{"formula": "Se-doped cubic BN (F-43m) with 1.56% of the N sites substituted (1.3×10²¹ cm⁻³)", "case": "periodic dopants in charge state q = 0, undoped lattice parameters from r2SCAN, w/o SOC", "xc": "r2SCAN", "remark": "not checked against measurements", "shift on doping of the lowest level into which the conduction band edge splits [eV]": -0.270, "spectral weight of the lowest level into which the conduction band edge splits [%]": 32, "shift on doping of the second-lowest level into which the conduction band edge splits [eV]": -0.060, "spectral weight of the second-lowest level into which the conduction band edge splits [%]": 66}
{"formula": "Ge-doped MgZnO2 (Pmc2₁), 12.5% Ge_Zn, 2.6×10²¹ cm⁻³", "case": "ordered (non-random) alloy, ordered array of neutral dopants, undoped-host r2SCAN cell, site point group Cs, SOC off", "xc": "HSE06 on r2SCAN geometries", "remark": "not checked against measurements; the host is distorted throughout the cell; another form is close in energy, and other methods may prefer it; the conduction band edge is ill-defined", "shift on doping of the lowest level into which the conduction band edge splits [eV]": -2.418, "spectral weight of the lowest level into which the conduction band edge splits [%]": 35, "shift on doping of the second-lowest level into which the conduction band edge splits [eV]": 0.875, "spectral weight of the second-lowest level into which the conduction band edge splits [%]": 59}
{"formula": "R3m InGaZnO4 with 11.1% of the In atoms replaced by P (1.4×10²¹ cm⁻³)", "case": "Ga and Zn on separate crystal planes, periodically arranged neutral dopants, cell fixed to the undoped r2SCAN one, site point group m, spin-orbit interaction omitted", "xc": "HSE06 on r2SCAN geometries", "remark": "not checked against measurements; another form is close in energy, and other methods may prefer it; the conduction band edge is ill-defined", "shift on doping of the lowest level into which the conduction band edge splits [eV]": -1.627, "spectral weight of the lowest level into which the conduction band edge splits [%]": 23, "shift on doping of the second-lowest level into which the conduction band edge splits [eV]": 0.353, "spectral weight of the second-lowest level into which the conduction band edge splits [%]": 73}
{"formula": "selenium-doped AlP (F-43m) with a dopant concentration of 3.8×10²⁰ atoms/cm³ (1.56% of the phosphorus replaced)", "case": "periodic dopants in charge state q = 0, undoped lattice parameters from r2SCAN, w/o SOC", "xc": "HSE06 on r2SCAN geometries", "remark": "not checked against measurements", "shift on doping of the lowest level into which the conduction band edge splits [eV]": -0.121, "spectral weight of the lowest level into which the conduction band edge splits [%]": 33, "shift on doping of the second-lowest level into which the conduction band edge splits [eV]": -0.010, "spectral weight of the second-lowest level into which the conduction band edge splits [%]": 67}
{"formula": "Ge (Fd-3m) doped with 1.56 at.% substitutional Cd (6.8×10²⁰ cm⁻³)", "case": "non-SOC calculation, ordered array of neutral impurities, host at its undoped r2SCAN lattice constants, conduction band edge defined at L", "xc": "HSE06 on r2SCAN geometries", "remark": "not checked against measurements", "shift on doping of the lowest level into which the conduction band edge splits [eV]": 0.042, "spectral weight of the lowest level into which the conduction band edge splits [%]": 73, "shift on doping of the second-lowest level into which the conduction band edge splits [eV]": 0.278, "spectral weight of the second-lowest level into which the conduction band edge splits [%]": 13}
{"formula": "Si-doped γ-InSe (space group R3m), 6.25% Si on the In sublattice, 1.1×10²¹ cm⁻³", "case": "layered bulk, q = 0 dopants in a periodic supercell, site adjacent to 3 Se and 1 In on the +z side of its layer, cell fixed at the host r2SCAN+rVV10 lattice, dopant site 3m, spin-orbit coupling not included", "xc": "LAK on r2SCAN+rVV10 geometries", "remark": "not checked against measurements; another form is close in energy, and other methods may prefer it; its carriers are neither clearly free nor bound; the conduction band edge is ill-defined", "shift on doping of the lowest level into which the conduction band edge splits [eV]": -0.398, "spectral weight of the lowest level into which the conduction band edge splits [%]": 59, "shift on doping of the second-lowest level into which the conduction band edge splits [eV]": 0.301, "spectral weight of the second-lowest level into which the conduction band edge splits [%]": 35}
{"formula": "2H-WS2 (P63/mmc) with Sb on 6.25% of the S sites (2.3×10²¹ cm⁻³)", "case": "bulk layered crystal, periodic array of neutral dopants, at the undoped r2SCAN+rVV10 lattice, no spin-orbit coupling", "xc": "TASK on r2SCAN+rVV10 geometries", "remark": "not checked against measurements; its carriers are neither clearly free nor bound", "shift on doping of the lowest level into which the conduction band edge splits (minority spin) [eV]": -0.020, "spectral weight of the lowest level into which the conduction band edge splits (minority spin) [%]": 50, "shift on doping of the second-lowest level into which the conduction band edge splits (minority spin) [eV]": 0.027, "spectral weight of the second-lowest level into which the conduction band edge splits (minority spin) [%]": 22, "shift on doping of the third-lowest level into which the conduction band edge splits (minority spin) [eV]": 0.089, "spectral weight of the third-lowest level into which the conduction band edge splits (minority spin) [%]": 18}
{"formula": "P63mc 4H-SiC with 1.56% substitution of Si by Mn (7.6×10²⁰ cm⁻³)", "case": "periodically repeated neutral dopants, k site coordinated by 4 C, r2SCAN lattice constants of the pristine host, site symmetry 3m, no SOC", "xc": "r2SCAN", "remark": "not checked against measurements; another form is close in energy, and other methods may prefer it", "shift on doping of the lowest level into which the conduction band edge splits (minority spin) [eV]": -0.142, "spectral weight of the lowest level into which the conduction band edge splits (minority spin) [%]": 51, "shift on doping of the second-lowest level into which the conduction band edge splits (minority spin) [eV]": -0.041, "spectral weight of the second-lowest level into which the conduction band edge splits (minority spin) [%]": 12, "shift on doping of the third-lowest level into which the conduction band edge splits (minority spin) [eV]": 0.125, "spectral weight of the third-lowest level into which the conduction band edge splits (minority spin) [%]": 21}
{"formula": "Si3Ge:N (P-4m2, [N] = 2.5×10²⁰ cm⁻³, 2.08% of Ge sites)", "case": "ordered (non-random) alloy, ordered array of neutral dopants, undoped-host r2SCAN cell, site point group Cs, SOC off", "xc": "LAK on r2SCAN geometries", "remark": "not checked against measurements; another form is close in energy, and other methods may prefer it", "shift on doping of the lowest level into which the conduction band edge splits (minority spin) [eV]": -0.086, "spectral weight of the lowest level into which the conduction band edge splits (minority spin) [%]": 61, "shift on doping of the second-lowest level into which the conduction band edge splits (minority spin) [eV]": 0.102, "spectral weight of the second-lowest level into which the conduction band edge splits (minority spin) [%]": 32}
{"formula": "selenium-doped GaSb (F-43m) with a dopant concentration of 2.7×10²⁰ atoms/cm³ (1.56% of the antimony replaced)", "case": "neutral dopants in a periodic supercell, lattice constants fixed at the undoped r2SCAN+rVV10 values, without SOC", "xc": "LAK on r2SCAN geometries", "remark": "not checked against measurements; the conduction band edge is ill-defined", "shift on doping of the lowest level into which the conduction band edge splits [eV]": -0.277, "spectral weight of the lowest level into which the conduction band edge splits [%]": 41, "shift on doping of the second-lowest level into which the conduction band edge splits [eV]": 0.049, "spectral weight of the second-lowest level into which the conduction band edge splits [%]": 51}
{"formula": "F-doped GaN (P63mc, 6.25% of N sites substituted, 2.7×10²¹ cm⁻³)", "case": "neutral dopant superlattice, lattice fixed at the undoped r2SCAN value, Cs site, without SOC", "xc": "LAK on r2SCAN geometries", "remark": "not checked against measurements; another form is close in energy, and other methods may prefer it; the conduction band edge is ill-defined", "shift on doping of the lowest level into which the conduction band edge splits [eV]": -2.222, "spectral weight of the lowest level into which the conduction band edge splits [%]": 23, "shift on doping of the second-lowest level into which the conduction band edge splits [eV]": 0.538, "spectral weight of the second-lowest level into which the conduction band edge splits [%]": 67}
{"formula": "4H-SiC (P63mc) with Se on 2.78% of the C sites (1.3×10²¹ cm⁻³)", "case": "periodic array of neutral dopants, site beside 4 Si (hexagonal), at the undoped r2SCAN lattice, site symmetry m, no spin-orbit coupling", "xc": "TASK on r2SCAN geometries", "remark": "not checked against measurements; another form is close in energy, and other methods may prefer it; the conduction band edge is ill-defined", "shift on doping of the lowest level into which the conduction band edge splits [eV]": -0.876, "spectral weight of the lowest level into which the conduction band edge splits [%]": 31, "shift on doping of the second-lowest level into which the conduction band edge splits [eV]": -0.032, "spectral weight of the second-lowest level into which the conduction band edge splits [%]": 49, "shift on doping of the third-lowest level into which the conduction band edge splits [eV]": 0.464, "spectral weight of the third-lowest level into which the conduction band edge splits [%]": 13}
{"formula": "diamond-cubic Ge (Fd-3m) with 3.12% of its atoms replaced by O (1.4×10²¹ cm⁻³)", "case": "periodic array of neutral dopants, at the undoped r2SCAN lattice, site symmetry mm2, no spin-orbit coupling, conduction band edge taken at L", "xc": "HSE06 on r2SCAN geometries", "remark": "not checked against measurements; the host is distorted throughout the cell; another form is close in energy, and other methods may prefer it; its carriers are neither clearly free nor bound", "shift on doping of the lowest level into which the conduction band edge splits [eV]": -0.488, "spectral weight of the lowest level into which the conduction band edge splits [%]": 7, "shift on doping of the second-lowest level into which the conduction band edge splits [eV]": -0.248, "spectral weight of the second-lowest level into which the conduction band edge splits [%]": 21, "shift on doping of the third-lowest level into which the conduction band edge splits [eV]": 0.135, "spectral weight of the third-lowest level into which the conduction band edge splits [%]": 24}
{"formula": "substitutionally doped 2H-WSe2 (P63/mmc, V on W, site fraction 12.5%, N_V = 2.0×10²¹ cm⁻³)", "case": "bulk layered structure, periodically repeated neutral impurities, r2SCAN+rVV10 lattice of the pure host, spin-orbit coupling not included", "xc": "HSE06 on r2SCAN+rVV10 geometries", "remark": "not checked against measurements", "shift on doping of the lowest level into which the conduction band edge splits (minority spin) [eV]": 0.123, "spectral weight of the lowest level into which the conduction band edge splits (minority spin) [%]": 74, "shift on doping of the second-lowest level into which the conduction band edge splits (minority spin) [eV]": 0.289, "spectral weight of the second-lowest level into which the conduction band edge splits (minority spin) [%]": 19}
{"formula": "P63mc 4H-SiC with 1.56% substitution of C by Cd (7.6×10²⁰ cm⁻³)", "case": "periodic neutral impurity centers of 3m symmetry, hexagonal site with a first shell of 4 Si, pristine r2SCAN lattice vectors, non-SOC calculation", "xc": "TASK on r2SCAN geometries", "remark": "not checked against measurements", "shift on doping of the lowest level into which the conduction band edge splits (minority spin) [eV]": -1.230, "spectral weight of the lowest level into which the conduction band edge splits (minority spin) [%]": 8, "shift on doping of the second-lowest level into which the conduction band edge splits (minority spin) [eV]": 0.004, "spectral weight of the second-lowest level into which the conduction band edge splits (minority spin) [%]": 20, "shift on doping of the third-lowest level into which the conduction band edge splits (minority spin) [eV]": 0.089, "spectral weight of the third-lowest level into which the conduction band edge splits (minority spin) [%]": 63}
{"formula": "InGaZnO4 (R3m) with Pb on 6.25% of the Ga sites (7.7×10²⁰ cm⁻³)", "case": "crystal with Ga and Zn in separate layers, periodic array of neutral dopants, at the undoped r2SCAN lattice, no spin-orbit coupling", "xc": "r2SCAN", "remark": "not checked against measurements; its carriers are neither clearly free nor bound; the conduction band edge is ill-defined", "shift on doping of the lowest level into which the conduction band edge splits (majority spin) [eV]": -0.660, "spectral weight of the lowest level into which the conduction band edge splits (majority spin) [%]": 57, "shift on doping of the second-lowest level into which the conduction band edge splits (majority spin) [eV]": 0.604, "spectral weight of the second-lowest level into which the conduction band edge splits (majority spin) [%]": 42}
{"formula": "3C-SiC (space group F-43m) doped with 1.5×10²¹ cm⁻³ Mg occupying 3.12% of the C sites", "case": "neutral dopants in a periodic supercell, lattice constants fixed at the undoped r2SCAN values, 3m site symmetry, without SOC", "xc": "LAK on r2SCAN geometries", "remark": "not checked against measurements; another form is close in energy, and other methods may prefer it", "shift on doping of the lowest level into which the conduction band edge splits [eV]": -0.560, "spectral weight of the lowest level into which the conduction band edge splits [%]": 10, "shift on doping of the second-lowest level into which the conduction band edge splits [eV]": -0.051, "spectral weight of the second-lowest level into which the conduction band edge splits [%]": 55, "shift on doping of the third-lowest level into which the conduction band edge splits [eV]": 0.031, "spectral weight of the third-lowest level into which the conduction band edge splits [%]": 31}
{"formula": "substitutionally doped 2H-MoS2 (P63/mmc, I on S, site fraction 6.25%, N_I = 2.3×10²¹ cm⁻³)", "case": "bulk layered structure, periodically repeated neutral impurities, r2SCAN+rVV10 lattice of the pure host, spin-orbit coupling not included", "xc": "TASK on r2SCAN+rVV10 geometries", "remark": "not checked against measurements; its carriers are neither clearly free nor bound", "shift on doping of the lowest level into which the conduction band edge splits [eV]": -0.530, "spectral weight of the lowest level into which the conduction band edge splits [%]": 24, "shift on doping of the second-lowest level into which the conduction band edge splits [eV]": -0.132, "spectral weight of the second-lowest level into which the conduction band edge splits [%]": 54}
{"formula": "Hf-doped cubic SrTiO3 (Pm-3m) with 12.5% of the Ti sites substituted (2.1×10²¹ cm⁻³)", "case": "periodic dopants in charge state q = 0, undoped lattice parameters from r2SCAN, w/o SOC", "xc": "LAK on r2SCAN geometries", "remark": "not checked against measurements; forms that distort the whole host were lower", "shift on doping of the lowest level into which the conduction band edge splits [eV]": 0.054, "spectral weight of the lowest level into which the conduction band edge splits [%]": 71, "shift on doping of the second-lowest level into which the conduction band edge splits [eV]": 0.458, "spectral weight of the second-lowest level into which the conduction band edge splits [%]": 25}